SCAN+rVV10 predicts that RuPdSi<sub>2</sub> (Fm-3m) (at the lattice parameters of RuPdGa<sub>2</sub>) has a D(E) averaged from about 0.2 eV below to about 0.2 eV above E<sub>F</sub> of 0.874 states/eV per atom and a mean magnitude of the group velocity on the Fermi surface of 3.973 10⁵ m/s.